LDA (VWN) run on ZrHf2SSe5 (P3m1) finished: calculated band gap = 0.26 eV
PET-OMat-S (machine-learned potential) run on monoclinic PbMgSSe (#12) (remark: without LO-TO splitting) finished: highest zone-center phonon = 312 cm-1
PBEsol+DMFT run on tetragonal CdCo2P2 (#139), +1.5% (100) biaxial strain finished: largest lasting moment of a d shell in the paramagnet = 0.198 μB, largest instantaneous moment of a d shell = 1.366 μB, mass enhancement of the quasiparticles = 1.377
GGA-PBEsol run on LuHOSe (P21/m) finished: lowest optical phonon at the zone centre (negative if imaginary) = 69.89 cm⁻¹, mean electronic relative permittivity = 5.816, long-wavelength refractive index (mean over directions) = 2.412